DFT results

| compound | symmetry | case | method | remark | energy to raise an electron from the highest filled state to the vacuum level [eV] |
|---|---|---|---|---|---|
| SiC | P6$_{3}$mc, #186 | (11$\bar{2}$0)-oriented surface, 4H polytype, 15.4 Å slab, relaxed in the 1×1 cell, cut between atomic planes 1.54 Å apart, with Si and C outermost on both sides | r²SCAN | may be a surface state | 5.72 |
| WS$_{2}$ | P6$_{3}$/mmc, #194 | (0001)-oriented surface, 2H, 25.0-Å-thick slab relaxed in a 1×1 surface cell, cleaved across a 3.12 Å interplanar gap, S termination on both faces | r2SCAN+rVV10 | may be a surface state | 5.36 |